Simulation summary

We ran r2SCAN with spin–orbit coupling on Ga2Ba4NaB8O18Br3 (#102) and found that its valence-band spin splitting is 0.00 meV and its spin splitting Δ_CB is 0.00 meV. When NH4ScF4 (Pnma) is calculated with r2SCAN with spin–orbit coupling, the valence-band spin splitting is 0.00 meV, the coefficient α of the SOC-induced valence-band spin splitting is 0.00 eV Å, the spin splitting Δ_CB is 0.00 meV and the spin-splitting coefficient α for conduction electrons is 0.00 eV Å. We ran r2SCAN with spin–orbit coupling on VCaRbS4 (#11) and found that its valence-band spin splitting is 0.00 meV, its coefficient α of the SOC-induced valence-band spin splitting is 0.00 eV Å, its spin splitting Δ_CB is 0.00 meV and its spin-splitting coefficient α for conduction electrons is 0.00 eV Å. When C4H10INO (#14) is calculated with r2SCAN with spin–orbit coupling, the valence-band spin splitting is 0.00 meV, the coefficient α of the SOC-induced valence-band spin splitting is 0.00 eV Å, the spin splitting Δ_CB is 0.00 meV and the spin-splitting coefficient α for conduction electrons is 0.00 eV Å. We ran r2SCAN with spin–orbit coupling on NbAgNa2Se4 (#121) and found that its valence-band spin splitting is 0.00 meV and its spin splitting Δ_CB is 0.00 meV. When Rb2MgGeCl6 (Fm-3m) is calculated with r2SCAN with spin–orbit coupling, the valence-band spin splitting is 0.00 meV, the coefficient α of the SOC-induced valence-band spin splitting is 0.00 eV Å, the spin splitting Δ_CB is 0.00 meV and the spin-splitting coefficient α for conduction electrons is 0.00 eV Å. When C10H4ClMnO4S (#2) is calculated with r2SCAN with spin–orbit coupling, the valence-band spin splitting is 0.00 meV, the coefficient α of the SOC-induced valence-band spin splitting is 0.00 eV Å, the spin splitting Δ_CB is 0.00 meV and the spin-splitting coefficient α for conduction electrons is 0.00 eV Å. When C9H11BO4 (P-1) is calculated with r2SCAN with spin–orbit coupling, the valence-band spin splitting is 0.00 meV, the coefficient α of the SOC-induced valence-band spin splitting is 0.00 eV Å, the spin splitting Δ_CB is 0.00 meV and the spin-splitting coefficient α for conduction electrons is 0.00 eV Å.